| formula | space group | system | theory | remark | equilibrium activation energy of diffusion by Al vacancies, from its most stable site (Pt-rich) [eV] | equilibrium activation energy of diffusion by Al vacancies, from its most stable site (Al-rich) [eV] |
|---|---|---|---|---|---|---|
| PtAl2 | Fm-3m | dissolved Sc, rich limits set by the pure elements or spontaneous vacancies, ignoring other compounds | RPBE on r²SCAN geometries | the same calculation in r2SCAN missed its lab check | 1.52 | 2.84 |